Computed values

Calculations on the Σ3 (112)[1-10] symmetric tilt grain boundary (coherent twin) in bcc Ta with r²SCAN + Landauer transport (remark: this method missed its lab check) yield an area-specific resistance of 0.356 fΩ m², a mean electron reflection probability of 38.2 % and a Landauer conductance divided by cross-sectional area of 1.071 ×10¹⁵ S/m².
With PBEsol + Landauer transport, we obtain for the asymmetric 48.6° grain boundary (2 -5 0)/(-14 -1 8) (Σ87) in L12 Al3Sc (remark: the same calculation in r2SCAN missed its lab check on pure metals' clean boundaries) an area-specific resistance of 1.85 fΩ m², a 1 − T̄ for electrons incident from the (2 -5 0) grain (T̄ = mean transmission probability) of 51.9 %, a 1 − T̄ for electrons incident from the (-14 -1 8) grain (T̄ = mean transmission probability) of 51.7 % and a Landauer conductance divided by cross-sectional area of 0.2795 ×10¹⁵ S/m².
With PBEsol + Landauer transport, we obtain for the Σ67 (776)[1-10] symmetric tilt grain boundary in bcc W (remark: the same calculation in r2SCAN missed its lab check) an area-specific resistance of 1.32 fΩ m², a mean electron reflection probability of 55.1 % and a Landauer conductance divided by cross-sectional area of 0.4176 ×10¹⁵ S/m².
Calculations on the fcc Ir Σ17[001](530) symmetric tilt GB with r²SCAN + Landauer transport (remark: this method missed its lab check; may not be converged) yield an area-specific resistance of 0.522 fΩ m², a mean electron reflection probability of 51.7 % and a Landauer conductance divided by cross-sectional area of 0.9897 ×10¹⁵ S/m².